Calculated properties

gaseous YCl2(NHtBu), name: (tert-butylamido)dichloroyttrium
functional: ωB97M-V//ωB97X-D3(BJ)
remark: not checked against measurements
IE_v: 8.80 eV
adiabatic ionization energy (AIE) including structural rearrangement of the cation: 8.02 eV
electron affinity (vertical): 0.77 eV
EA (adiabatic): 0.92 eV
anion VDE: 1.26 eV

gaseous Ni(MeCp)F, name: fluoro(methylcyclopentadienyl)nickel
functional: CCSD(T)//ωB97X-D3(BJ)
remark: not checked against measurements
IE_v: 8.57 eV
adiabatic ionization potential: 8.30 eV
electron affinity (vertical): 1.08 eV
EA (adiabatic): 1.18 eV
anion VDE: 1.95 eV

gaseous AsH2(NiPr2), name: (diisopropylamino)arsine
functional: PBE0-D3(BJ)//ωB97X-D3(BJ)
remark: not checked against measurements
IE_v: 7.70 eV

gaseous MnCp(CO)(N2), name: carbonyl(cyclopentadienyl)(dinitrogen)manganese
functional: r²SCAN-D4//ωB97X-D3(BJ)
remark: not checked against measurements; a ground state's spin is unsure; this method's vertical and adiabatic electronic energies are in an impossible order, so at least one is poor
IE_v: 7.01 eV
adiabatic ionization potential: 7.13 eV

gaseous SbCl2(NEtMe), name: dichloro(ethylmethylamido)antimony
functional: PBE0-D3(BJ)//ωB97X-D3(BJ)
remark: not checked against measurements
IE_v: 8.51 eV
EA (adiabatic): 1.48 eV
anion VDE: 2.81 eV

gaseous YEt2(NH2), name: amidodiethylyttrium
functional: PBE0-D3(BJ)//ωB97X-D3(BJ)
remark: not checked against measurements
IE_v: 7.48 eV
adiabatic ionization energy (AIE) including structural rearrangement of the cation: 6.86 eV
AEA (anion rearranges): 0.43 eV
vertical electron detachment energy of the rearranged anion: 0.79 eV

gaseous Zr(OMe)4(PH3), name: tetramethoxo(phosphine)zirconium
functional: ωB97M-V//ωB97X-D3(BJ)
remark: not checked against measurements
IE_v: 9.30 eV
adiabatic ionization energy (cation is a weakly bound complex of fragments): 7.61 eV

gaseous HfCp(OMe), name: (cyclopentadienyl)(methoxo)hafnium
functional: CCSD(T)//ωB97X-D3(BJ)
remark: not checked against measurements
IE_v: 6.23 eV
adiabatic ionization potential: 5.95 eV
electron affinity (vertical): 0.31 eV
EA (adiabatic): 0.37 eV
anion VDE: 0.40 eV

gaseous Te(NH2)(NHtBu), name: amido(tert-butylamido)tellurium
functional: PBE0-D3(BJ)//ωB97X-D3(BJ)
remark: not checked against measurements
IE_v: 7.90 eV
EA (adiabatic): 0.33 eV
anion VDE: 1.57 eV

gaseous S(OEt)2, name: diethoxosulfur
functional: PBE0-D3(BJ)//ωB97X-D3(BJ)
remark: not checked against measurements
IE_v: 8.35 eV
adiabatic ionization potential: 7.75 eV
EA (adiabatic): 0.20 eV
anion VDE: 2.48 eV

gaseous Co(NO), name: nitrosylcobalt
functional: ωB97M-V//ωB97X-D3(BJ)
remark: the double hybrid and the other functionals disagree; a ground state's spin is unsure; spin-contaminated; lacks the spin-orbit correction
IE_v: 7.35 eV

gaseous Nb(O)HEt2, name: diethylhydridooxoniobium
functional: B2GP-PLYP-D3(BJ)//ωB97X-D3(BJ)
remark: not checked against measurements
IE_v: 8.80 eV
adiabatic ionization energy (AIE) including structural rearrangement of the cation: 7.06 eV
AEA (anion rearranges): 0.63 eV
vertical electron detachment energy of the rearranged anion: 1.04 eV

gaseous La(NEtMe)2(OH), name: bis(ethylmethylamido)(hydroxo)lanthanum
functional: PBE0-D3(BJ)//ωB97X-D3(BJ)
remark: not checked against measurements
IE_v: 6.76 eV
adiabatic ionization potential: 6.29 eV
electron affinity (vertical): 0.31 eV
EA (adiabatic): 0.42 eV
anion VDE: 0.60 eV

gaseous GeCl3(OEt), name: trichloro(ethoxy)germane
functional: CCSD(T)//ωB97X-D3(BJ)
remark: not checked against measurements
IE_v: 11.11 eV
electron affinity (vertical): 0.08 eV
EA (adiabatic): 1.45 eV
anion VDE: 3.23 eV

gaseous RhCp(NCMe), name: (acetonitrile)(cyclopentadienyl)rhodium
functional: ωB97M-V//ωB97X-D3(BJ)
remark: not checked against measurements
IE_v: 7.53 eV
adiabatic ionization energy (AIE) including structural rearrangement of the cation: 5.89 eV
electron affinity (vertical): 0.72 eV
anion VDE: 1.45 eV

gaseous Fe(NO)2, name: dinitrosyliron
functional: ωB97M-V//ωB97X-D3(BJ)
remark: not checked against measurements; spin-contaminated
IE_v: 8.49 eV
EA (adiabatic): 1.75 eV
anion VDE: 1.80 eV

gaseous Hf(NCO)4, name: tetrakis(isocyanato)hafnium
functional: r²SCAN-D4//ωB97X-D3(BJ)
remark: not checked against measurements; this method's vertical and adiabatic electronic energies are in an impossible order, so at least one is poor
IE_v: 10.09 eV
adiabatic ionization potential: 10.32 eV

gaseous YCp2(SH), name: bis(cyclopentadienyl)(sulfanyl)yttrium
functional: PBE0-D3(BJ)//ωB97X-D3(BJ)
remark: not checked against measurements
IE_v: 8.26 eV
adiabatic ionization potential: 7.74 eV
electron affinity (vertical): 0.31 eV
EA (adiabatic): 0.46 eV
anion VDE: 0.53 eV

gaseous SeCl(OSiMe3), name: chloro(trimethylsiloxo)selenium
functional: PBE0-D3(BJ)//ωB97X-D3(BJ)
remark: not checked against measurements
IE_v: 8.50 eV
adiabatic ionization potential: 8.03 eV
electron affinity (vertical): 0.19 eV
EA (adiabatic): 1.84 eV
anion VDE: 3.38 eV

gaseous Mo(CO)5(NMe3), name: pentacarbonyl(trimethylamine)molybdenum
functional: B2GP-PLYP-D3(BJ)//ωB97X-D3(BJ)
remark: not checked against measurements
IE_v: 7.79 eV
adiabatic ionization potential: 7.58 eV
electron affinity (vertical): 0.13 eV
electron affinity (adiabatic, anion in loosely held pieces): 0.61 eV
VDE of the anionic complex of weakly interacting fragments: 2.06 eV

gaseous MgCp(tBu), name: (tert-butyl)(cyclopentadienyl)magnesium
functional: r²SCAN-D4//ωB97X-D3(BJ)
remark: not checked against measurements
IE_v: 7.45 eV
adiabatic ionization potential: 6.66 eV

gaseous SeCl(NiPr2), name: chloro(diisopropylamido)selenium
functional: B2GP-PLYP-D3(BJ)//ωB97X-D3(BJ)
remark: not checked against measurements
IE_v: 8.37 eV
electron affinity (adiabatic, anion in loosely held pieces): 1.82 eV
VDE of the anionic complex of weakly interacting fragments: 4.21 eV

gaseous Ti(CF3)4, name: tetrakis(trifluoromethyl)titanium
functional: PBE0-D3(BJ)//ωB97X-D3(BJ)
remark: not checked against measurements
IE_v: 11.23 eV
electron affinity (vertical): 3.20 eV
EA (adiabatic): 3.83 eV
anion VDE: 4.39 eV

gaseous AlMe2(dmae), name: (2-dimethylaminoethoxo)dimethylaluminium
functional: CCSD(T)//ωB97X-D3(BJ)
remark: not checked against measurements
IE_v: 8.82 eV
adiabatic ionization potential: 8.07 eV